Computed values

Task: estimate the DFT (PBEsol) result for the (110) surface of TiIrCoAl (P4mm) (4.3 Å film).
Answer: surface energy σ 2.04 J/m2

Task: estimate the PET-OMat-S (machine-learned potential) result for a (10-10)-oriented surface of hexagonal Zr2NiZn3 (P63/mmc) (13.2 Å thin film).
Answer: surface energy σ 1.35 J/m2

Task: estimate the SevenNet-0 (machine-learned potential) result for a (11-20)-oriented surface of rhombohedral Sr2PdZn (R3m) (8.8 Å thin film).
Answer: surface energy σ 0.41 J/m2

Task: estimate the DFT (PBEsol) result for a (100)-oriented surface of tetragonal ThCl4 (I41/a) (6.4 Å thin film) (remark: doubtful: the cells may differ in a second way, such as a distortion that only some of them made, so their differences needn't come from the stated change).
Answer: surface energy σ 0.11 J/m2